Computed values

We ran harmonic transition-state theory on rev-vdW-DF2 on the splitting of surface-bound HCOOH into surface-bound COOH and one H adatom on Mo(110) with C6H5C2H5 preadsorbed at an areal density of 1.7 nm⁻² (1.75 nm² cell, PhEt: ethylbenzene) (remark: this method missed its lab check on clean surfaces' barriers; the barrier may be too high, as the path starts above the reactants' lowest state; the search may have missed a lower arrangement of the layer; any barrier to entering the layer is left out) and found that its decadic logarithm of the reactive sticking coefficient at 300 °C in the absence of blocking by the layer is 0.0.
We ran harmonic transition-state theory on RPBE//rev-vdW-DF2 on HCOOH* → COOH* + H* on Ru(0001) precovered with 9.8 CO/nm² (in-plane cell area 1.02 nm²) (remark: any barrier to entering the layer is left out) and found that its decadic logarithm of the reactive sticking coefficient at 300 °C in the absence of blocking by the layer is -15.3.
We ran harmonic transition-state theory on RPBE//rev-vdW-DF2 on the surface dissociation step O$_{2}$(ad) → 2 O(ad) on rhodium(111) with a pre-existing oxygen coverage of 11.9 atoms per nm² (in-plane cell area 1.01 nm²) (remark: any barrier to entering the layer is left out) and found that its decadic logarithm of the reactive sticking coefficient at 300 °C in the absence of blocking by the layer is -13.0.